Calculated properties

Compound  Space group  Method  Result
Au₂BiK₄Sb  Amm2  r2SCAN+rVV10  Bi-site Vzz -35.5 ×10²¹ V/m²; electric field gradient asymmetry η at the bismuth nucleus 0.25; unsigned quadrupole coupling constant (QCC) of Bi 363 MHz; highest nuclear quadrupole resonance frequency of bismuth 60.1 MHz; Sb-site Vzz -15.4 ×10²¹ V/m²; electric field gradient asymmetry η at the antimony nucleus 0.12
Sc3Nb2C4  C2/m  r²SCAN  Nb-site Vzz -16.9 ×10²¹ V/m²; electric field gradient asymmetry η at the niobium nucleus 0.51; unsigned quadrupole coupling constant (QCC) of Nb 130 MHz; highest nuclear quadrupole resonance frequency of niobium 21.3 MHz
GeS₆Si₂  C2/c  r²SCAN  Ge-site Vzz -1.88 ×10²¹ V/m²; electric field gradient asymmetry η at the germanium nucleus 0.10; unsigned quadrupole coupling constant (QCC) of Ge 8.92 MHz; highest nuclear quadrupole resonance frequency of germanium 1.48 MHz; Si-site Vzz -1.20 ×10²¹ V/m²; electric field gradient asymmetry η at the silicon nucleus 0.81
Cs4MnAs2Cl12  R-3m  r2SCAN+U+rVV10  Mn-site Vzz -0.25 ×10²¹ V/m²; electric field gradient asymmetry η at the manganese nucleus 0.01; unsigned quadrupole coupling constant (QCC) of Mn 2.00 MHz; highest nuclear quadrupole resonance frequency of manganese 0.600 MHz; As-site Vzz -5.80 ×10²¹ V/m²; electric field gradient asymmetry η at the arsenic nucleus 0.01